Computed values

When calcium mercury germanide (Ca2Hg3Ge) (R-3m) is calculated with PBE+D3(BJ), the atomic volume is 24.2 A^3/atom.

We ran DFT-PBEsol on intermetallic Al2Cu (P-3m1) (+2% biaxial strain in the (0001) plane, other dimensions held) and found that its electronic density of states near the Fermi level (within about 0.2 eV) is 0.236 states/eV per atom, its mean carrier speed at the Fermi energy is 10.23 10⁵ m/s and its ⟨σ∥⟩ (tension positive) is 4.204 GPa.

When a free-standing 2D crystal of WSSe is calculated with DFT-PBEsol, the E_vac − E_CBM is 3.69 eV.

We ran DFT-PBEsol on ordered Sc0.5In0.5N (R-3m) and found that its D_calc is 6.561 g/cm³ and its average nearest-neighbour interatomic distance is 2.264 Å.

When Zn4Cd2PbSnTe8 (Pm) (-1.2% biaxial strain in the (010) plane) is calculated with HSE06@PBE, the computed E_gap is 1.35 eV.

When ordered TiMoSe0.5Te3.5 (P3m1) (-2.4% biaxial strain in the (0001) plane) is calculated with rSCAN, the electronic density of states near the Fermi level (within about 0.4 eV) is 0.446 states/eV per atom.

We ran PW91 on ordered PbS0.75Se0.25 (R-3m) (at 3 GPa) and found that its atomic volume is 26.7 A^3/atom.

We ran HSE06@PBE on lanthanum yttrium aluminum oxide (LaYAl2O6) (P4/mmm) (at 2.5 GPa) and found that its computed minimum direct energy gap is 5.332 eV.

When yttrium selenide (Y2Se3) (Pnma) is calculated with DFT (LDA) (remark: doubtful: it includes the strain energy of another functional's geometry), the formation energy is -1.97 eV/atom.

When intermetallic TiW (Cmmm) (+1% biaxial strain in the (001) plane) is calculated with EAM (force field), the lowest Γ-point phonon frequency excluding acoustic modes (imaginary reported as negative) is 98.11 1/cm.

We ran DFT-r2SCAN on LiIn (Fd-3m) (remark: doubtful; without LO-TO splitting) and found that its highest-frequency Γ mode without LO–TO splitting is 277 1/cm.

When Ba2ZrVS6 (P-3m1) is calculated with DFT-PBE, the formation energy is -1.58 eV/atom.